Calculated properties

## stibnite (antimony trisulfide), silver interstitial
r²SCAN+rVV10 with HSE06 band edges results
remark: a lower state may be missing; a further charge may be stable
highest stable charge state: 3 e
lowest stable net charge: -1 e

## Ta2O5 glass, one Kr atom, at one cell's lowest site, centred 2.81 Å from the nearest atom of the undisturbed glass, closest contact Kr to O 2.96 Å, at rest
r²SCAN+rVV10 results
remark: a learned potential made the glass
atoms-in-molecules (AIM) charge on krypton: 0.04 e
largest single-atom displacement of the glass network: 0.28 Å
host strain energy: 0.17 eV

## GeO2 on Ge(001), Ge atom (bonded to 1 H at 1.66 Å and 4 Ge at 2.43 to 2.78 Å; bonded to the added H; 6.8 Å into the Ge from the interface) at interstitial H (charge -1; 7.8 Å into the Ge from the interface) in a stack
HSE06 ΔSCF results
remark: atoms' shifts narrowly missed their lab check; one small model of the interface
Ge 2p CLS vs. the average BE inside defect-free Ge: -0.49 eV

## Nb2O5 glass, reaction Nb-O + H2S → Nb-SH + H-O of one molecule with one Nb-O bond, at one 2.01 Å bond picked as typical, with the attacked Nb bonded to 5 O, and the leaving O to 2 Nb at an angle of 141° to the bond
PBE0-D3(BJ) on r²SCAN+rVV10 geometries results
remark: the same calculation in r2SCAN+rVV10 missed its lab check on reaction energies; a learned potential made the glass; the search is unsure in glasses with a metal; the attacked bond doesn't fully break
reaction energy relative to the gas-phase molecule and the pristine glass (negative = exothermic): 0.76 eV

## loss of one H atom from adsorbed CH3CH2I to the Ru(0001) surface, leaving CH3CHI* and H*, at a chlorine precoverage of 5.9 atoms per nm², 1.02 nm² cell
RPBE//rev-vdW-DF2 results
remark: the barrier may be too high, as the path starts above the reactants' lowest state
forward activation barrier from the adsorbed reactant: 1.48 eV
reverse Ea relative to isolated adsorbed products: 0.56 eV

## 4H-silicon carbide, substitutional arsenic impurity at the silicon site adjacent to a hydrogen interstitial, on the hexagonal site of Si, net spin 0 μB at charge +2 and 1 μB at charge +1, in a metastable form at charge +1
HSE06 results
remark: one charge is never the lowest (negative U); the pair isn't bound at some charges
configuration coordinate displacement ΔQ for the +2/+1 transition: 1.61 amu^½ Å
maximum atomic displacement between charge states +2 and +1: 1.05 Å

## the first intermediate in the aqueous cleavage of the Si-N bond of Si(NH2)3-NHBH2 (a cluster model of SiBN) by water (helped by H3PO4), 3 further explicit waters, etchant at 1 mol/L, associative path; at this point: adduct
ωB97M-V/SMD//B3LYP-D4 results
WBI of the Si–N bond to the leaving group: 0.70
central Si atomic charge (IAO): 1.73 e
leaving N atom charge (IAO): -0.94 e
Si–O Wiberg index for the newly created bond: 0.41

## α-cristobalite SiO2(101) surface with 4.9 single silanol groups/nm², reaction O-In(NMe2)2* + NH3 → O-In(NH2)(NMe2)* + HNMe2 (co-reactant's ligand exchange; following O-H* + In(NMe2)3 → O-In(NMe2)2* + HNMe2; the grafted In is bonded to one O and one OH of the surface), 1.63 nm² cell
HSE06-D3(BJ)//r²SCAN+rVV10 results
remark: r2SCAN+rVV10 missed its lab check on barriers; a barrierless path may exist; a higher saddle may lie on the way; a lower path may exist; the saddle covers only a later part of the step; the saddle covers only part of the step; the starting surface has a lower form
reverse activation energy relative to the adsorbed products: 0.09 eV

## metathesis reaction SiBr3CH3 + Al(CH3)3 → SiBr2(CH3)2 + Al(CH3)2Br in the gas phase
PW6B95-D3(BJ)//ωB97X-D3(BJ) results
remark: not checked against measurements
H(products) − H(reactants) at 298 K: -94.6 kJ/mol

## amorphous oxide of Ga and Zn in the atomic ratio 1:2, O atom (bonded to 1 Ga and 2 Zn; 2.39 Å from the defect) at interstitial H (charge -1; as a hydroxyl; nearest metals Ga at 2.5 Å, Zn at 2.6 Å, Ga at 2.7 Å, Zn at 2.7 Å and Zn at 2.7 Å)
HSE06 on r²SCAN geometries results
remark: such values missed their lab check; a learned potential made the glass; metals trap two of the electrons, and in HSE06 such forms are almost never as stable as charge +1
¹⁷O quadrupole coupling C_Q (eQV_zz/h): 4.48 MHz

## F-terminated Si(100)-(2×1), one F per dimer atom, etch step Cl(g) → Cl (on its neighbour Si), with none of the surface's bonds parted (the first reaction of Cl• near the Si-Si back bond of (*Si)2SiF2; once the site has reacted with 1 F2), 1.18 nm² cell
RPBE//r²SCAN+rVV10 results
remark: r2SCAN+rVV10 missed its lab check on barriers; a barrierless path may exist; a lower path may exist; another bond may react more easily; its electronic state is in doubt; semilocal DFT tends to lower or remove radicals' barriers; the etchant has already bound at the start; the path was followed in a higher electronic state; the saddle covers only part of the step; the saddle may be that of another motion
Ea,rev: 0.09 eV

## rocksalt magnesium oxide, substitutional boron impurity at the magnesium site adjacent to a substitutional scandium impurity at the magnesium site, in its lowest form at each charge
DD-r²SCAN results
remark: not checked against measurements
Ω_rel at q = 0: 10.6 Å^3
lower bound over defect orientations of the formation energy change per unit tensile biaxial strain in the (001) plane, defect charge 0: -212 meV/%
biaxial strain coefficient of the defect formation energy ((001) plane, tensile positive), highest value over all orientations, charge state 0: -85 meV/%
strain derivative of the defect formation energy for uniaxial stress along [110] (tensile strain positive), charge state 0, minimum over defect orientations: -181 meV/%
highest slope of formation energy vs. tensile strain among defect orientations, uniaxial stress along [110], charge 0: 18 meV/%

## bilayer GaSe (parallel, AbbA BccB → AbbA CaaC sliding), at +2% biaxial strain, sites lettered from the bottom, anions in capitals
LDA results
remark: not checked against measurements
shear domain-wall energy per unit length in the FK model: 0.721 eV/nm
tensile domain wall energy γDW from the Frenkel-Kontorova model: 1.138 eV/nm
tensile domain-wall width w from the Frenkel-Kontorova (FK) model: 6.11 nm

## wurtzite gallium nitride, substitutional lithium impurity at the gallium site adjacent to a substitutional sulfur impurity at the nitrogen site, in its lowest form at each charge
DD-r²SCAN results
remark: its two charges lie on unlike sites or axes; not checked against measurements
E(0/1−) - E_VBM: 1.10 eV
linear pressure coefficient of ε(0/-1) − E_VBM: -6 meV/GPa
∂(E_CBM − ε(0/-1))/∂P: 44 meV/GPa

## SiCl4 adsorbed on Ni/Si-terminated NiSi(111) precovered with 1.7 CH2CHCH2 per nm², 1.16 nm² cell
r²SCAN+rVV10//rev-vdW-DF2 results
remark: the same calculation in rev-vdW-DF2 missed its lab check on clean surfaces
adsorption energy E_ads (negative = bound): -0.48 eV
change in adsorption energy relative to the clean surface (positive = weaker binding): -0.05 eV

## a-InGaZnO (In:Ga:Zn = 2:3:1), O atom (of a hydroxyl; neighbours Ga at 2.00 Å (which has 5 O), In at 2.14 Å (6 O); H at 1.022 Å; 1.02 Å from the defect) at interstitial H (charge -1; as a hydroxyl; nearest metals In at 2.3 Å, Ga at 2.5 Å, Ga at 2.6 Å, Ga at 2.7 Å and Zn at 3.0 Å)
r2SCAN results
remark: such values missed their lab check; a learned potential made the glass; metals trap two of the electrons, and in HSE06 such forms are almost never as stable as charge +1; includes a lasting rearrangement of the glass
¹⁷O quadrupole coupling C_Q (eQV_zz/h): 5.24 MHz
quadrupole asymmetry parameter η: 0.22

## clean TiN(100) surface, ordered monolayer of the phosphonic acid C11H26NO3P (R-PO(OH)2 → RPO3H* + ½ H2, R = 11-aminoundecyl)
BEEF-vdW on rev-vdW-DF2 geometries results
remark: this kind of calculation missed its lab check
molecular areal density of lowest energy per molecule (candidates 3.2, 3.74 and 4.48): 4.48 molecules/nm²

## V_O + N near the interface of a-Al2O3 on a-InGaZn4O7, 0.2 Å into the amorphous Al2O3 from interface 1
HISS results
remark: one site in one model; a metastable level in HSE06; includes a wider rearrangement of the stack; the same calculation in HSE06 missed its lab check
+3/+2 trap level above the valence band edge of amorphous InGaZn4O7: 1.15 eV

## an O vacancy near the interface of Si2N2O on Si(001), 4.0 Å into the amorphous Si2N2O from interface 1, at a site bonded to 2 Si
HSE06 results
remark: one site in one model; this method missed its lab check
A_iso(29Si) of the atom with the highest spin population, q = +1: -870.2 MHz

## normal spinel magnesium aluminate, substitutional cerium impurity at the magnesium site
r²SCAN with HSE06 band edges results
remark: not checked against measurements
zero-phonon line (ZPL) for electron capture at q = +2: 4.23 eV
relaxation energy E_rel (electron capture, initial charge +2): 1.01 eV
average phonon energy ⟨ħω⟩ for electron trapping at a defect of charge +2: 96 meV
lower-bound Huang-Rhys factor for capture of an electron by the defect with charge +2: 10.5
classical NMP barrier (e⁻ capture, initial charge state +2): 2.59 eV
emission linewidth at 300 K for electron capture by the +2 charge state: 0.75 eV

## HfZrO4 (Pc), Ag on Hf's site, net spin 0 μB at charge -1 and 1 μB at charge -2
HSE06 results
remark: the host also self-traps holes; such energies were too low in their lab check
vertical optical emission energy, defect to valence band, charge -2 before capture: 0.77 eV
vertical optical ionization energy, hole to the valence band, initial charge state -1: 2.92 eV

## clean C54-TiSi2(001), surface Si atom (bonded to 2 Si and 4 Ti, and to C of the adsorbate; 0.1 Å below the adsorbate-free surface's top heavy atom) beside intact adsorbed CH2, coverage 0.64 per nm²
r²SCAN+rVV10 results
remark: the thin slab distorts; the surface is metastable, as it has a lower form
lower end of the Si–Si bond-length range: 2.43 Å
length of the longest silicon–silicon bond: 2.44 Å
d_min(Si–Ti): 2.57 Å
maximum bond distance r_max(Si–Ti): 2.99 Å
surface–adsorbate Si–C bond length: 1.94 Å

## ZrN (zirconium nitride) (Fm-3m), P bound to the Zr vacancy, P next to 1 N, including the vacancy's formation, P taken from PH3 with release of H2, removed Zr referred to the pure element
RPBE on rescaled r²SCAN geometries results
remark: not checked against measurements
energy of solution ΔE_sol (ZPE not included): 5.54 eV
dissolution energy with r2SCAN zero-point correction: 5.37 eV

## monoclinic hafnium oxide (P21/c), substitutional indium impurity at the hafnium site adjacent to a substitutional titanium impurity at the hafnium site, charge 0, spin 1/2, about C1 symmetry, nucleus: Ti with 7 O at 1.89 to 2.27 Å, part of the defect, 2.05 Å from the atom with the most spin
PBEsol on HSE06 geometries results
remark: transition-metal guests' couplings missed their lab check; a lower, rearranged state exists; much of the isotropic part may be the PAW potential's error; the orbital term is left out, and may be large
⁴⁷Ti Fermi contact term a_iso: 2.37 MHz